First-principles data

(11-20)-oriented AgCo surface [P3m1, no. 156], t_film = 4.0 Å by HSE12 (remark: doubtful: it includes the strain energy of another functional's geometry) -> surface energy per unit area 1.18 J/m2
(100)-oriented Ir2SbSnSr surface [P4/nmm, no. 129], t_film = 6.6 Å by HSE06 (remark: doubtful: it includes the strain energy of another functional's geometry) -> surface energy per unit area 0.98 J/m2
(100)-oriented ordered In0.8Al0.2P0.4Sb0.6 surface [C2, no. 5], t_film = 9.7 Å by PBEsol -> surface energy per unit area 0.65 J/m2
CsTlTeSe2 [C2/m], (010) surface, 10.7 Å film by PBEsol+D3(BJ) (remark: doubtful: it includes the strain energy of another functional's geometry) -> surface energy per unit area 0.41 J/m2
(001)-oriented F8NiY2 surface [C2/m, no. 12], t_film = 8.6 Å by PET-OMat-S (machine-learned potential) -> surface energy per unit area 0.58 J/m2
(110)-oriented Ru2WZn surface [P4/mmm, no. 123], t_film = 4.3 Å by MACE-MPA-0 (machine-learned potential) -> surface energy per unit area 2.17 J/m2
(001)-oriented RbSb surface [P2_12_12_1, no. 19], t_film = 6.4 Å by SevenNet-l3i5 (machine-learned potential) -> surface energy per unit area 0.07 J/m2
(100)-oriented BiLaY surface [P4/nmm, no. 129], t_film = 11.5 Å by PBEsol -> surface energy per unit area 1.00 J/m2
(110)-oriented CoMoTa2 surface [P4/mmm, no. 123], t_film = 4.5 Å by MACE-MPA-0 (machine-learned potential) -> surface energy per unit area 2.29 J/m2
(010)-oriented Cu2HgS3SeSi surface [Cm, no. 8], t_film = 7.8 Å by MS0 (remark: doubtful: it includes the strain energy of another functional's geometry) -> surface energy per unit area 0.37 J/m2
Au2Cu13 [P-1], (100) surface, 10.7 Å film by BEEF-vdW (remark: doubtful: it includes the strain energy of another functional's geometry) -> surface energy per unit area 1.43 J/m2
(100)-oriented InN3ScY surface [P4/nmm, no. 129], t_film = 6.6 Å by PET-OMAD-S+D3(BJ) (machine-learned potential) -> surface energy per unit area 2.53 J/m2
(110)-oriented PtTa5W4 surface [P4/mmm, no. 123], t_film = 6.9 Å by PBEsol -> surface energy per unit area 2.98 J/m2
Sr3Pd2As3 [Cmcm], (001) surface, 7.9 Å film by HSE06 (remark: doubtful: it includes the strain energy of another functional's geometry) -> surface energy per unit area 0.84 J/m2
(010)-oriented Hg2MgSSe2 surface [Cmc2_1, no. 36], t_film = 10.9 Å by PBEsol -> surface energy per unit area 0.28 J/m2
(110)-oriented Al5LaY4 surface [P4/mmm, no. 123], t_film = 10.2 Å by r²SCAN+SOC (remark: doubtful: it includes the strain energy of another functional's geometry) -> surface energy per unit area 1.07 J/m2
(11-20)-oriented CsPrS2 surface [R-3m, no. 166], t_film = 4.2 Å by r2SCAN -> surface energy per unit area 0.37 J/m2
(10-10)-oriented LiS2Sn surface [R-3m, no. 166], t_film = 5.4 Å by r2SCAN -> surface energy per unit area 0.39 J/m2
(010)-oriented ordered Cd0.6Hg0.4S0.2Te0.8 surface [P1, no. 1], t_film = 4.5 Å by PBEsol -> surface energy per unit area 0.20 J/m2
(10-11)-oriented BaCa2P2 surface [P-3m1, no. 164], t_film = 7.2 Å by PET-OMAD-S (machine-learned potential) -> surface energy per unit area 0.43 J/m2
Ti6CoCu [I4/mmm], (100) surface, 4.2 Å film by PBEsol -> surface energy per unit area 1.88 J/m2
Ba2Pt6GaAs [R-3m], (11-20) surface, 10.0 Å film by PBEsol -> surface energy per unit area 1.02 J/m2
(10-10)-oriented MgSe4Te2Zn5 surface [P31m, no. 157], t_film = 18.5 Å by PET-OMAD-S (machine-learned potential) -> surface energy per unit area 0.29 J/m2
(100)-oriented AlCaMgPt2 surface [I-4m2, no. 119], t_film = 6.1 Å by HSE06 (remark: doubtful: it includes the strain energy of another functional's geometry) -> surface energy per unit area 1.08 J/m2
(10-10)-oriented C3HfNb2 surface [P-3m1, no. 164], t_film = 11.0 Å by MS-PBEl (remark: doubtful: it includes the strain energy of another functional's geometry) -> surface energy per unit area 3.50 J/m2
MnCo2Al [Fm-3m], (110) surface, 9.9 Å film by r2SCAN -> surface energy per unit area 2.36 J/m2
(11-20)-oriented N2TeZr2 surface [P6_3/mmc, no. 194], t_film = 7.3 Å by r²SCAN+SOC (remark: doubtful: it includes the strain energy of another functional's geometry) -> surface energy per unit area 1.04 J/m2
(001)-oriented MoN3Y surface [C2/c, no. 15], t_film = 5.8 Å by PBEsol -> surface energy per unit area 1.23 J/m2
(010)-oriented AuTa2 surface [Fmmm, no. 69], t_film = 10.6 Å by PBEsol -> surface energy per unit area 2.38 J/m2
Ca2PdAl3 [P63/mmc], (10-10) surface, 14.5 Å film by r²SCAN+SOC (remark: doubtful: it includes the strain energy of another functional's geometry) -> surface energy per unit area 0.87 J/m2
BaSbO2Cl [Cmcm], (100) surface, 11.6 Å film by PBEsol -> surface energy per unit area 0.80 J/m2
(100)-oriented Ag4Pd5 surface [I4/mmm, no. 139], t_film = 12.6 Å by PET-MAD-S 1.6 (machine-learned potential) -> surface energy per unit area 1.52 J/m2